Simulation summary

## clean Pt(111) surface, reaction MoO2Cl2 → MoO2Cl* + Cl* at a full inhibitor layer of ethanol (bound by EtOH → C2H5O* + ½ H2; 4.2 per nm²), slab cell with a surface area of 1.67 nm²
rev-vdW-DF2//r²SCAN+rVV10 results
remark: not checked against measurements; the inhibitors move aside, over an unknown barrier; the reference layer relaxed to a lower form; the top may be a constrained point on the way into the layer
transition-state energy (relative to the separated reactants): 0.33 eV
shift of the transition-state energy by the inhibitor (inhibited less uninhibited surface, each at its best site): 1.42 eV

## Xe + Cs system (two neutral atoms in free space), lowest-energy spin-unrestricted solution found
scalar-relativistic r²SCAN results
net number of unpaired spins (4 Å apart): 1

## amorphous In-Ga-Zn-O (In:Ga:Zn = 2:1:2), O atom (bonded to 3 In; 2.91 Å from the defect) at an O vacancy holding one H (charge -1; as H on metal; the missing O was bonded to 3 In and 1 Ga; nearest metals Ga at 1.6 Å, In at 2.2 Å, In at 2.4 Å, In at 2.5 Å and Ga at 3.4 Å)
DFT (r2SCAN) results
remark: not checked against measurements; a learned potential made the glass; the structure isn't a minimum in HSE06; it may ionize in a larger cell; metals trap two of the electrons, and in HSE06 such forms are almost never as stable as charge +1; without the cell's charged background, about 0.2 eV higher per unit of positive charge; with the core hole its sign may differ
initial-state O 1s binding-energy shift (relative to its element's mean in the defect-free film): -0.21 eV
initial-state O 1s binding-energy shift (relative to the same atom without the defect): -0.06 eV

## a-HfO2 with a surface OH coverage of 6.7 per nm², reaction Hf(NMe2)4 → HfC8H24N4(H)* (in which the surface's O-H bond parts, with what it took from the surface in brackets; Hf(NMe2)4 = tetrakis(dimethylamido)hafnium), cell footprint 1.19 nm², gas pressure set to 10 Pa
transition-state theory on optB88-vdW//r²SCAN+rVV10 results
remark: r2SCAN+rVV10 missed its lab check on sticking probabilities; from a constrained structure, not a true saddle; includes a rearrangement of the surface; one patch of a glass that a learned potential made; the product can fall back, so it assumes a further step that takes 1 s; with estimated vibrations
log10 of the net rate per site in s⁻¹, ignoring competing reactions (150 °C): 4.1
log10 of the net rate per site in s⁻¹, ignoring competing reactions (250 °C): 4.1
log10 of the net rate per site in s⁻¹, ignoring competing reactions (350 °C): 1.2
log10 of the net rate per site in s⁻¹, ignoring competing reactions (450 °C): -1.8

## CdTe (F-43m, cubic), stretched along [111], otherwise unconstrained
RPBE results
remark: not checked against measurements
engineering tensile strain at the peak stress: 12.5 %

## F_i in a-Ga-Zn-O (Ga:Zn = 2:1), fluoride site at q = -1, bond lengths F–Ga 1.91 Å and F–Zn 1.96 Å, E_F at the CBM, referenced to ½F2
DFT (r2SCAN) results
remark: a learned potential made the glass; not checked against measurements; one site in one model
formation energy (charge -1): -3.22 eV

## 4H-SiC, Mn(Si) center, 4H polytype, quasi-cubic Si site, q = +1, spin moment 2 μ_B, defect density 1e20 cm⁻³, without phonon-carrier scattering, isotropic average
HSE06 (partly with r²SCAN force constants) + T-matrix and Boltzmann transport results
remark: the same calculation in r2SCAN missed its lab check on dopants that give free carriers; the defect's scattering is probably a little low; leaves out scattering by the defect's spin or reorientation; from a small supercell, whose images affect the defect strongly
lattice thermal conductivity at 200 K: 433 W/(m K)
lattice thermal conductivity at 400 K: 174 W/(m K)
lattice thermal conductivity at 600 K: 115 W/(m K)

## Ga-Zn-O in the amorphous phase (Ga:Zn at. ratio 1:1), O atom (bonded to 1 Ga and 2 Zn; 2.94 Å from the defect) at interstitial H (charge +1; as a hydroxyl; nearest metals Zn at 2.4 Å, Zn at 2.4 Å, Zn at 2.5 Å, Ga at 2.6 Å and Ga at 2.7 Å)
HSE06 on r²SCAN geometries results
remark: such values missed their lab check; a learned potential made the glass; includes a lasting rearrangement of the glass
quadrupole coupling C_Q of ¹⁷O: 5.43 MHz